compound  case  functional  remark  log10 of the reactive sticking coefficient at 250 °C
bare TiN(100)  reaction Mo(C6H6)2 → C12H11Mo* + H* (by C-H scission, on the surface's metal atoms) at a full inhibitor layer of aniline (bound by aniline → C6H6N* + ½ H2; 4.5 per nm²), less one molecule per cell,, 1.78 nm² cell, gas at 10 Pa  transition-state theory on r2SCAN+rVV10  not checked against measurements; a structure isn't fully relaxed; other bonds change too; with estimated vibrations  -6.5